Ba3Nb4O12 (Im-3m) by r2SCAN+rVV10 => incompressibility 197 GPa
Al2SnO5 (Cmcm), Ba on Sn's site by the study of a defect (r2SCAN, against HSE06's band edges, with one trapped carrier's self-interaction removed) => formation energy of the defect with the Fermi level at mid-gap, under growth conditions that favour it 6.14 eV
Th-Rh-Sn compound ThRhSn (P-62m), neutral vacant thorium site, Th-rich by LDA => ΔE_f 3.20 eV
Cu-Hf-In compound Cu2HfIn (P63/mmc) by r²SCAN => √⟨v_F²⟩ 5.41 10⁵ m/s, plasma frequency along the a axis 3.59 eV, b-axis plasma frequency 3.59 eV, plasma energy along the c direction 4.19 eV
Fe-Ni compound Fe2Ni3 (I4/mmm) by r2SCAN+rVV10 => maximum magnetic moment on an individual atom 2.95 μ_B, μ_0M_s 1.65 T, absolute spin polarisation at the Fermi level 55 %, energy gain of the FM state over the most stable alternative spin configuration 31 meV per magnetic atom [lab value: Fe0.4Ni0.6 (alloy, Fm-3m): saturation moment per atom = 1.45 μB]
Mo3N2 (R-3m), (10-14) surface by r2SCAN+rVV10 => surface energy per unit area 3.14 J/m²
perovskite ScVO3 by r²SCAN => ρ_calc 4.66 g/cm^3, energy relative to the most stable decomposition products 40 meV/atom, cohesive energy 6.66 eV per atom
LaRhGa3 (Cmcm), (110) surface by RPBE => E_ads of OH (RPBE) -0.67 eV